Computed values

LiTlCl4 (C2/m, no. 12), isolated sheet, 1-layer slab by r2SCAN+D3(BJ) => VBM depth below vacuum 8.46 eV
BaSrIrBiO6 (P1, no. 1) by DFT-HSE06 => cell volume per atom 14.8 A^3/atom
VNiGe (P2_1/m, no. 11), (0 1 0) surface, film thickness 4.0 Å by DFT-PBEsol => calculated energy band gap 0.00 eV
Ag2CdGeSe3Te (Cm), (010) surface, 12.6 Å film by DFT (LDA) (remark: doubtful: it includes the strain energy of another functional's geometry) => surface energy γ 0.49 J m-2
RhCoPt2 (R-3m), (11-20) surface, 8.1 Å film by BEEF-vdW => vacuum work function 5.17 eV
HfIrAl2 (Cmcm, no. 63), Au_Ir defect, 1/8 substitution by DFT-r2SCAN => a 4.163 Å, b-axis lattice constant 9.647 Å, c-axis lattice parameter 6.704 Å, avg. dopant–NN distance (9 neighbors) 2.722 Å, change in cell volume per atom 0.294 %
CaMg5La4 (P4/mmm, no. 123), (1 1 0) surface, film thickness 11.1 Å by DFT-PBEsol => surface energy γ 0.83 J m-2
CoTeS2 (R-3m, no. 166) by DFT-r2SCAN => a 3.421 Å, c-axis lattice parameter 22.70 Å
ZrFeCo4 (F-43m), neutral Fe-on-Co antisite, 24-atom cell, from the pure elements by r2SCAN+rVV10 => energy of formation 0.03 eV
Cu2CdSiS4 (Pmn2_1, no. 31), Zn_Cd defect, 1/4 substitution by DSH => calculated largest spacing between adjacent energy levels near the Fermi level 3.013 eV, calculated gap between the highest occupied and lowest unoccupied levels 3.013 eV [lab value: undoped Cu2CdSiS4 (orthorhombic, Pmn21): band gap = 2.45 eV]
Mn2Zn5 (C2/c, no. 15), (1 0 0) surface, film thickness 11.7 Å by r2SCAN+rVV10 (remark: not the ground state) => magnetization M 1.05 μB/atom
HfMoSn2Se8 (C2/m, no. 12), isolated sheet, 1-layer slab by rVV10 (remark: not the ground state) => DOS within ~0.2 eV of E_F 0.435 states/eV per atom, spin polarization near the Fermi level 35.58 %, maximum local spin moment 1.198 μB